Simulation summary

A Si dangling bond (backed by two Si and one Ge, a model of the Pb1 centre) near the interface of SiO₂ layer on Si₀.₅Ge₀.₅(001) strained to match silicon in-plane (1.0 Å into the Si0.5Ge0.5 from interface 1, total charge -1, reaction: Si-H + H in a bond of the channel → bare Si + H2) was studied in HISS (remark: one path at one site in one model; the bonds that change differ from those named; the products have a lower arrangement; the same calculation in HSE06 missed its lab check), where its energy of the final state relative to the neutral dangling bond alone, H2 in the gas and an electron at the conduction edge of Si0.5Ge0.5 equals -0.01 eV.